First-principles data

1. alpha-cristobalite SiO₂ (101) surface carrying 4.9 × 10¹⁴ single silanols/cm², band of the rock of CH3 bonded to N (the 3rd highest in wavenumber of 3 such; 3 modes per cell) at the reacting site after the step O-Mo(NMe2)3* → O-MoH(NMe2)2* + MeN=CH2 (earlier: Mo(NMe2)4 binds at O-H and loses NMe2 as HNMe2), simulation cell of 1.6 nm²: rev-vdW-DF2 (remark: not checked against measurements; the product may have lower forms) infrared intensity I⊥ (per cell, field perpendicular to the surface plane) 6.0 km/mol